Calculated properties

- As8SeS5Te6 (Pm): r2SCAN+D3(BJ) CBM effective mass 0.21 m₀
- ordered WS1.75Te0.25 (P3m1): GFN1-xTB (tight binding) CBM effective mass 0.94 m₀